DFT results

Crystal, Space group, Case, Method, Remark, Effective mass of electrons [m₀]
SrPbH2O2ClBr, P3m1, +1.6% uniaxial strain along [11-20], LDA, -, 0.44
BiAs2PSe2Te4, Pm, -, r2SCAN+rVV10, doubtful: the gap is so narrow that the bands may be inverted, 0.18
Y2MnS4, "Fd-3m, No. 227", "ε_[001] = +3%, uniaxial", mBEEF, -, 0.33
PbMg5Se4Te2, "P3m1, No. 156", -, PBEsol, -, 0.85